First-principles data

NiPdAu2 in P4/mmm | r2SCAN | formation energy per atom 0.01 eV/atom
SrMgIn$_{6}$ in P4/mmm | r2SCAN | formation energy per atom -0.23 eV/atom
Cs$_{2}$BeTiS$_{4}$ in Fddd | r2SCAN+rVV10 | formation energy per atom -1.55 eV/atom
KAgBr$_{6}$ in P$\bar{1}$ | r2SCAN+rVV10 | formation energy per atom -0.55 eV/atom